DFT results

Crystal, Symmetry, System, Theory, Remark, Result
wurtzite ZnO, No. 186, "substitutional N on the O site, charge +2, spin 1/2, about Cs symmetry, nucleus: Zn with 3 O at 1.95 to 1.96 Å and 1 N at 2.13 Å, 2.13 Å from the atom with the most spin, mean of 2 alike", HSE06, this charge is never the stable one, CQ(⁶⁷Zn) 21.6 MHz; asymmetry parameter η 0.22; integrated spin magnetization in the atom's Voronoi volume 0.037 electrons; s-orbital spin population in the atom's PAW sphere 0.006 electrons; local p-channel spin population (PAW-sphere projection) 0.016 electrons; Nd↑ − Nd↓ in the atom's PAW sphere 0.013 electrons
β-Si3N4(0001) with 6.0 OH and 6.0 NH per nm², -, "(cyclopentadienyl)tris(dimethylamido)hafnium adsorbed, 1.50 nm² cell, gas at 10 Pa", transition-state theory on r2SCAN+rVV10, not checked against measurements; the slab has a lower form, "log10 θeq of the intact molecule at 250 °C, neglecting reactions -8.8"
a Si dangling bond (backed by two Si and one O) near the interface of Al-doped HfO2/SiO2 on Si(001), -, "0.5 Å into the Si from interface 4, the lower (001) face of Si against SiO2", HSE06, one site in one model; this method failed its lab check, "trap energy ET − EV for the +1/0 transition, referenced to the Si valence band 0.27 eV; trap level depth Ec − Et for the +1/0 transition, relative to Ec of silicon 0.85 eV; trap energy ET − EV for the +1/0 transition, with respect to the a-HfO2 valence band 3.83 eV; (+1/0) charge transition level below the CBM of amorphous HfO2 1.72 eV; trap energy ET − EV for the +1/0 transition, with respect to the a-SiO2 valence band 4.08 eV; (+1/0) charge transition level below the CBM of amorphous SiO2 3.39 eV"
hydroxylated monoclinic ZrO2(-111) with 4.5 bridging OH nm⁻², -, "reaction O-H* + Mo(MeCp)(CO)2(NO) → O-Mo(CO)2(NO)* + MeCpH (Mo(MeCp)(CO)2(NO) = dicarbonyl(methylcyclopentadienyl)(nitrosyl)molybdenum), supercell area 1.33 nm², p_gas = 10 Pa", transition-state theory on HSE06-D3(BJ)//r2SCAN+rVV10, r2SCAN+rVV10 missed its lab check on sticking probabilities; with estimated vibrations, Arrhenius activation energy referenced to the adsorbed state at 250 °C 1.00 eV; base-10 logarithm of the unimolecular rate constant from the adsorbed state in s⁻¹ at 250 °C 3.5; log10 of the rate constant of the reverse reaction in s⁻¹ at 250 °C 11.2; log10 of the reactive uptake coefficient at 250 °C -4.7
sinoite (Si2N2O), -, "vacancy–vacancy complex (V_Si–V_O), charge -3, spin 1/2, about C1 symmetry, nucleus: Si with 3 N at 1.74 to 1.76 Å, with the most spin", r2SCAN on HSE06 geometries, the isotropic part lacks core polarization, ²⁹Si a_iso -1125 MHz; anisotropic ²⁹Si hyperfine constant b (A∥ = a + 2b) -61.0 MHz
V_OH defect (one H inside an O vacancy) in a-In-Ga-Zn-O with In:Ga:Zn = 3:2:1, -, "per-site values, averaged", HSE06, a learned potential made the glass; not checked against measurements; in r2SCAN it would probably ionise first at some sites, "smallest single-jump barrier for metal-bonded H to form a hydroxyl group, charge state +1 1.29 eV; minimum single-hop migration barrier of H among metal sites, q = +1 1.59 eV"
4H-SiC, P63mc, "W on Si's site, 4H polytype, charge +1, spin 1/2, on the quasi-cubic site of Si, about Cs symmetry, nucleus: Si with 4 C at 1.87 to 1.91 Å, 3.06 Å from the atom with the most spin, mean of 2 alike", DD-PBE0 on HSE06 geometries, -, integrated spin magnetization in the atom's Voronoi volume 0.007 electrons
Nb4N3, No. 139, "Cu diffusion by exchange with a vacancy, substitutional on the Nb site, paired with V_Nb", PBEsol on r2SCAN geometries, not checked against measurements, solute–vacancy binding energy (positive = attractive) 0.15 eV
F-43m SiGe containing 2.2×10²⁰ cm⁻³ of Sn_Si defects (0.926% of Si sites), -, "ordered alloy, periodic dopants in charge state q = 0, undoped lattice parameters from r2SCAN, w/o SOC", LAK on r2SCAN geometries, not checked against measurements, number of delocalized host-band carriers per dopant atom 0.00
"Cl-covered Si(001)-2×1, strained by +3.0% in its plane", -, "reaction SiH4(g) + Cl* → H* + SiH3Cl(g) (exchange with a surface group; the two bonds swap partners) at a surface Si atom, 2.51 nm² cell", r2SCAN+rVV10, not checked against measurements, "energy barrier measured from the adsorbed state 1.47 eV; apparent barrier referenced to separated reactants 1.35 eV; activation energy of the reverse reaction starting from the adsorbed products 1.44 eV; ΔE‡_overall, largest rise from any state to a subsequent one, desorption step included 1.47 eV"
surface reaction cyclo[CH2CH2CH2CH2CH2]* → cyclo[CH2CH2CH2CH2CH]* + H* over the Si-terminated (111) plane of CoSi2, -, -, r2SCAN+rVV10//rev-vdW-DF2, not checked against measurements, reaction energy at infinite separation of the adsorbed species -0.39 eV
HfZrO4, No. 65, "substitutional Ga on the Hf site, each chemical potential set to the energy per atom of the pure element", rev-vdW-DF2 with HSE06 band edges, not checked against measurements, "formation energy with the Fermi level at midgap 5.60 eV; energetically most favorable charge state, Fermi level halfway between VBM and CBM -1 e"